Calculated properties

With r2SCAN+rVV10, we obtain for hexagonal Zr5CoSb3 in P6_3/mcm a density of electronic states g(E) within roughly 0.4 eV on either side of the Fermi level of 0.651 states/eV per atom.
Calculations on cubic Pb2HfNbO6 in Fm-3m with MACE-MPA-0 (machine-learned potential) yield an isotropic shear modulus μ (Hill approximation) of 53.57 GPa, an aggregate Young's modulus Y (VRH) of 144.8 GPa, a stiffness matrix element C11 of 285.7 GPa, a stiffness matrix element C12 of 101.4 GPa, a stiffness matrix element C44 of 36.65 GPa and a highest Γ-point phonon frequency of the simulation cell of 691.7 cm^-1.
With SCAN, we obtain for monoclinic Na2Li3SbO5 in Cm (remark: doubtful: it includes the strain energy of another functional's geometry) a formation energy of -1.91 eV per atom.
With hybrid DFT (HSE06), we obtain for BiSb3W2O12 in Cm (remark: doubtful: it includes the strain energy of another functional's geometry) an excess enthalpy over a mechanical mixture of C2/m Bi2WO6 and C2/m Sb2WO6 of 8.553 meV/atom.
Calculations on the (110) surface of cubic calcium zirconium hexafluoride in Fm-3m (12.0 Å thick layer) with hybrid DFT (HSE06) yield a γ_surf of 0.54 J m-2.
Calculations on LaIrAuAl5 in Imm2 with mTASK yield a density of electronic states g(E) within roughly 0.2 eV on either side of the Fermi level of 0.258 states/eV per atom.
With GAM, we obtain for a (100) film of InSnBi (roughly 9 Å in thickness, outermost In sites occupied by Tl) an electron work function of 3.77 eV.
With hybrid DFT (HSE06), we obtain for a neutral Ni vacancy (next to 6 Ge, 4 Ni and 1 Pt) in PdNi5PtGe4 in P3m1 (33-atom cell, from the pure elements) (remark: doubtful: it includes the strain energy of another functional's geometry) a formation enthalpy of 0.80 eV.
Calculations on a neutral missing lanthanum atom (v_La) in tetragonal La2Au4GaSi3 in P-4m2 (30-atom cell, chemical potentials of the pure elements) with r2SCAN+rVV10+SOC (remark: doubtful: it includes the strain energy of another functional's geometry) yield a formation enthalpy of 5.02 eV.
With hybrid DFT (HSE06), we obtain for the (110) surface of tetragonal Ti4WCo3 in P4/mmm (10.7 Å thick layer) a theoretical bandgap energy of 0.00 eV.
With hybrid DFT (HSE06), we obtain for a neutral Sc-on-Ag antisite in ScZrIrAg in F-43m (32-atom cell) a density of electronic states g(E) within roughly 0.4 eV on either side of the Fermi level of 0.615 states/eV per atom.
With PBEsol+DMFT, we obtain for the (001) surface of Ti2Te in I4/mmm (13.1 Å film) a theoretical bandgap energy of 0.00 eV.
With BEEF-vdW, we obtain for palladium incorporated on the nickel sublattice (Pd_Ni) in orthorhombic NiSnSb in Pmn2_1 (1/8 substitution) a density of electronic states g(E) within roughly 0.4 eV on either side of the Fermi level of 0.415 states/eV per atom.
Calculations on tetragonal TiMnCu4In2 in P4/mmm with DFT-PBEsol yield a density of electronic states g(E) within roughly 0.4 eV on either side of the Fermi level of 0.424 states/eV per atom, a spin polarisation in the vicinity of the Fermi level of 4.98 % and a largest single-site spin moment (m_max) of 3.684 μB.
With HISS, we obtain for manganese incorporated on the copper sublattice (Mn_Cu) in orthorhombic Zr2CuP in Amm2 (1/7 substitution) a density of electronic states g(E) within roughly 0.4 eV on either side of the Fermi level of 0.424 states/eV per atom.
Calculations on the (10-10) surface of Mg5Cu in P-62m (4.6 Å film) with DFT (r2SCAN) yield a mean NN distance of 2.875 Å, a slab thickness between the outermost nuclei of 2.989 Å and a minimum distance between any two atoms of 2.851 Å.
Calculations on triclinic TiMo2W3PtAl in P1 with r2SCAN-L yield a density of electronic states g(E) within roughly 0.4 eV on either side of the Fermi level of 0.912 states/eV per atom and an excess enthalpy over a mechanical mixture of Pmm2 TiMo5PtAl and Pmm2 TiW5PtAl of 3.092 meV/atom.
Calculations on a neutral missing sodium atom (v_Na) in rhombohedral ordered Cs1.5Na1.5As in R-3m (32-atom cell, chemical potentials of the pure elements) with DFT-PBEsol yield a formation enthalpy of 1.10 eV.
Calculations on monoclinic ordered CsCu3STe0.5Se0.5 in Cm with PET-OMAD-S (machine-learned potential) yield an atomic volume of 28.4 A^3/atom.
Calculations on the (101) surface of tetragonal La5In3 in I4/mcm (11.0 Å thick layer) with r2SCAN+SOC (remark: doubtful: it includes the strain energy of another functional's geometry) yield a γ_surf of 0.83 J m-2.
With MS-B86bl, we obtain for a sheet of monoclinic Sb2STe2 in Pm (1-layer slab) (remark: doubtful) an electron affinity χ of 4.37 eV.
With HSEsol, we obtain for a (10-10) film of Mn2Ge (roughly 14 Å in thickness, outermost Mn sites occupied by Fe) (remark: doubtful) an electron work function of 4.59 eV.
Calculations on tin incorporated on the niobium sublattice (Sn_Nb) in WC-type niobium(III) nitride in P-6m2 (1/18 substitution) with DFT (LDA) yield a density of electronic states g(E) within roughly 0.4 eV on either side of the Fermi level of 0.258 states/eV per atom.
With DFT (r2SCAN), we obtain for the (11-20) surface of rhombohedral MgB in R-3m (7.8 Å thick layer) an electron work function of 4.00 eV.
With HISS, we obtain for the (100) surface of tetragonal MoRu4Al3 in I4/mmm (6.4 Å thick layer) a density of electronic states g(E) within roughly 0.2 eV on either side of the Fermi level of 0.401 states/eV per atom.
Calculations on iridium incorporated on the rhodium sublattice (Ir_Rh) in cubic TaNbMoRh in F-43m (1/8 substitution) with hybrid DFT (HSE06) yield a density of electronic states g(E) within roughly 0.4 eV on either side of the Fermi level of 0.720 states/eV per atom.
Calculations on monoclinic NbVS5 in P2_1/m with rVV10 yield a formation energy of -0.97 eV per atom.
With hybrid DFT (HSE06), we obtain for the (001) surface of monoclinic Nb2Co7 in C2/m (5.8 Å thick layer) a net magnetization of 1.53 μB/atom.
With DFT-PBEsol, we obtain for monoclinic Ta2W4GaB7 in C2 (remark: doubtful: it relaxed to a cell whose proportions differ from the given one's by over 8%) a formation energy of -0.27 eV per atom.
Calculations on the (100) surface of orthorhombic Hf2TaMoSi2 in Pmn2_1 (7.0 Å thick layer) with DFT (r2SCAN) yield an electron work function of 4.01 eV.
With DFT (r2SCAN), we obtain for vanadium incorporated on the hafnium sublattice (10-fold site) in tetragonal Hf3Te2 in I4/mmm (1/15 substitution) a density of electronic states g(E) within roughly 0.4 eV on either side of the Fermi level of 0.502 states/eV per atom.
With EV93, we obtain for the (110) surface of Fr2NiCl6 in Fm-3m (3.6 Å film) an ionisation energy of 6.17 eV.